Within PBEsol, tetragonal Hf₂AuCuSi₄ in #115 (under biaxial strain of +1.6% in the (110) plane, other dimensions fixed) is found to have a mean distance to the nearest neighbour of 2.617 Å, a shortest distance from Hf to its first shell of neighbours of 2.732 Å and a longest distance from Hf to its first shell of neighbours of 3.122 Å.